Formula  Space group  Case  Method  Result  expt.
C15 MgCu2  -  -  GGA-PBEsol  density of states N(E) averaged over approximately EF ± 0.2 eV 0.408 states/eV per atom  -
Nb2Ru3Co3  P-4m2  -1% uniaxial strain along [100]  RPBE  density of states N(E) averaged over approximately EF ± 0.2 eV 1.096 states/eV per atom  -
TaMoTe4  -  free-standing 2D crystal  GGA-PBEsol  density of states N(E) averaged over approximately EF ± 0.2 eV 0.728 states/eV per atom  -
B2 HfOs  -  (111) plane strained biaxially by +2%, remaining dimensions unchanged  r²SCAN  density of states N(E) averaged over approximately EF ± 0.2 eV 0.124 states/eV per atom  -
T′-La2PdO4  -  -  DFT-LDA  density of states N(E) averaged over approximately EF ± 0.2 eV 0.276 states/eV per atom  -
face-centered cubic Ir  -  -  GGA-PBEsol  density of states N(E) averaged over approximately EF ± 0.2 eV 0.890 states/eV per atom; avg. Fermi velocity vF 8.073 10⁵ m/s; modulus of rigidity (Hill average) 243.9 GPa; Young's modulus (Voigt–Reuss–Hill average) 604.9 GPa; elastic constant C11 643.0 GPa; elastic constant C12 260.3 GPa  shear modulus 209 GPa (polycrystal, 298 K), Young's modulus 538 GPa (293 K), C11 600 GPa (fcc, 298 K, adiabatic), C12 242 GPa (fcc, 298 K)
MnPtGa  P63/mmc  -1.6% biaxial strain in the (0001) plane  optB86b-vdW  density of states N(E) averaged over approximately EF ± 0.2 eV 0.622 states/eV per atom; near-EF spin polarization -34.37 %; highest spin magnetic moment among all atomic sites 3.275 μ_B; strain-induced change in total energy 9.134 meV per atom; mean in-plane stress (negative in compression) -6.208 GPa  -
Fe2Co5  I4/mmm  -1.5% biaxial strain in the (001) plane, other dimensions held  r²SCAN  density of states N(E) averaged over approximately EF ± 0.2 eV 0.746 states/eV per atom; near-EF spin polarization -64.61 %; highest spin magnetic moment among all atomic sites 2.816 μ_B  -